Calculations on a C atom (in C6H17HfN2O2; bonded to 3 H and N; one of 2 alike) of the adsorbed product of the step O-Hf(NEtMe)3* + H2O2 → O-Hf(NEtMe)2(OOH)* + HNEtMe (earlier: Hf(NEtMe)4 binds at O-H and loses NEtMe as HNEtMe) on α-cristobalite SiO₂(101) slab with single (Q3) silanols at a coverage of 4.9 nm⁻² (adsorbate coverage of 0.61 per nm²) with PBEsol ΔSCF on r²SCAN+rVV10 geometries (remark: its lab check passed, but had no case like this; the product may have lower forms) yield a core-level C 1s binding energy (from the vacuum level of the adsorbate-free surface, calibrated to one measured line) of 290.60 eV.